## UNiAs2 (P4/nmm)
r2SCAN results
volume per atom: 18 Å3/atom

## tetragonal Sr2AlO3F (P4/nmm)
DD-RSH-CAM with spin-orbit coupling results
computed smallest vertical gap relative to the band gap Eg, both from DD-RSH-CAM: 0.81 eV

## BaCu2O2 (I41/amd)
strained cells' levels (r²SCAN, without spin-orbit coupling) results
hole deformation potential: 1.4 eV

## orthorhombic C4N6 (Cmce)
DD-r²SCANH results
computed band gap Eg: 5.5 eV

## Ca3Rh7B2 (R-3m)
r2SCAN results
r²SCAN fraction of the positive part of CTE(300 K) compensated by modes with γi < 0: 0.00 %
orientationally averaged coefficient of linear thermal expansion αL at 300 K from fully quasiharmonic r²SCAN calculations: 10.6 ×10⁻⁶ K⁻¹
thermal mismatch stress per kelvin on silicon (r2SCAN thermal expansion): 1.66 MPa/K

## orthorhombic Sc-Ni-Sn compound Sc3NiSn2 (Pnma), (013) slab
r²SCAN+rVV10 results
workfunction: 4.0 eV

## orthorhombic arsenic trisulfide (Pnma), (101) slab
r²SCAN+rVV10 results
γ_surf: 0.2 J m-2

## monoclinic CaLaMgTaO6 (P2_1), temperature: 300
Boltzmann equation in r²SCAN results
isotropic average of the lattice thermal conductivity tensor at 300 K (Boltzmann transport, r2SCAN meta-GGA): 3.64 W m⁻¹ K⁻¹
smallest principal value of the lattice thermal conductivity tensor at 300 K calculated with the r²SCAN functional: 3.44 W m⁻¹ K⁻¹
maximum-to-minimum directional phonon thermal conductivity ratio at 300 K from the r²SCAN functional: 1.17
mean fractional phonon linewidth ⟨Γ/ω⟩ at T = 300 K from r²SCAN: 2.5 %
proportion of κL due to wave-like phonon tunnelling at 300 K (Boltzmann equation, r2SCAN): 12.43 %